DFT results

| crystal | symmetry | case | method | remark | result |
|---|---|---|---|---|---|
| Pb2GeSi3C6 | P31m | - | HSE06@PBE | - | calculated energy gap 2.07 eV |
| KTlCl2 (10-10) surface | P-3m1 | slab thickness = 7.5 Å | DFT (PBEsol) | - | mean nearest-neighbor separation 2.962 angstrom; slab thickness d between the centres of the outermost atoms 5.530 angstrom; shortest interatomic contact 2.924 angstrom |
| V2O5 | - | (010) film, about 12 Å thick | DFT (PBE) | - | CBM depth below vacuum 5.42 eV |
| In4P3As | Cm | - | PET-MAD-S 1.6 (machine-learned potential) | - | bulk elastic modulus 63 GPa |
| Ga2AlP3 | Cm | Te substituting for P (next to 1 Al and 3 Ga), 1 in 15 | DFT (PBE) | doubtful | substitution energy 1.52 eV |
| CdHgSe2 | Pmn21 | - | PET-MAD-S 1.6 (machine-learned potential) | - | E_form -0.51 eV/atom |
| CdHgZnSe3 (11-20) surface | P3m1 | slab thickness = 4.3 Å | DFT (PBE) | - | mean nearest-neighbor separation 2.511 angstrom; slab thickness d between the centres of the outermost atoms 2.731 angstrom; shortest interatomic contact 2.400 angstrom |
| In3Se2S | Cm | - | rev-vdW-DF2 | doubtful: it includes the strain energy of another functional's geometry | E_form -0.54 eV/atom |